First-principles data

[r²SCAN] F7PdScZn (space group No. 18): cell volume per atom = 13 Å³ per atom
[r²SCAN] Fe2Th (space group No. 194): rigidity modulus = 46 GPa, E = 119 GPa
[r²SCAN] AlHf2Mn6NiSc2 (space group No. 164): mass per unit volume = 7.46 g/cm3, decomposition energy (negative if stable) = 48 meV per atom, E_coh = 4.28 eV per atom, electronic density of states at the Fermi level N(EF) = 0.72 per eV per atom
[LAK] Al3Cs3Si20 (space group No. 223), non-spin-polarized: cell volume per atom = 23 Å³ per atom
[r²SCAN+rVV10] Au4BeCd3 (space group No. 139), (112) facet (remark: perhaps lowered by a distortion): γ_surf = 0.8 J/m^2
[r²SCAN] BW4Y (space group No. 119): magnetization M = 0.0 μ_B/atom
[r²SCAN+rVV10] In2Pt2Te5 (space group No. 156): mass per unit volume = 8.36 g/cm3, decomposition energy (negative if stable) = 102 meV per atom, E_coh = 3.69 eV per atom, electronic density of states at the Fermi level N(EF) = 0.11 per eV per atom
[r²SCAN+rVV10] MgNb2RuSe6 (space group P63/mcm): cell volume per atom = 21 Å³ per atom
[r²SCAN] Co2Ni2S7Se (space group No. 1): enthalpy of formation = -0.4 eV per atom
[r²SCAN] Co4Ga3Zn (space group No. 229), (110) facet: γ_surf = 1.7 J/m^2
[r²SCAN+rVV10] Al2BiSe5 (space group No. 1): cell volume per atom = 27 Å³ per atom
[r²SCAN+rVV10] NiMnS2 (space group Pmma): maximum local magnetic moment = 4.10 μB, magnetization = 0.00 T, E(lowest non-FM order) − E(FM) = -278 meV per magnetic atom
[r²SCAN] Zr4WMo3B4N4 (space group Pmm2): magnetization M = 0.0 μ_B/atom
[HSE06] Ba3Ta4ReO15 (space group P4/mbm) (remark: the magnetic order is undecided): magnetization M = 0.0 μ_B/atom
[r²SCAN] Mn5Nb2Ti3 (space group No. 129): enthalpy of formation = -0.1 eV per atom
[r²SCAN] PTi2 (space group No. 62): rigidity modulus = 92 GPa, E = 233 GPa